When In2S3 [C2/m, no. 12] is calculated with r²SCAN, the shortest In–X distance (X any atom) is 2.569 angstrom.